DFT results

We ran r2SCAN molecular dynamics on the recoil ejection of HfF from the surface of reconstructed F-terminated a-HfO2 surface (outward-normal kick to the whole HfF group, 2 Hf-O and 3 Hf-F bonds to the surface, Hf 1.90 Å below the highest atom, 1.19 nm² cell, 0 K) (remark: not checked against measurements; a learned potential made the glass) and found that its outward translational energy of desorbed HfF3O (estimated, 17.19 eV recoil) is 0.63 eV, its outward translational energy of desorbed HfF3O (estimated, 17.42 eV recoil) is 0.82 eV, its outward translational energy of desorbed HfF3O (estimated, 21.98 eV recoil) is 3.82 eV and its outward translational energy of desorbed HfF3O (estimated, 28.36 eV recoil) is 7.62 eV.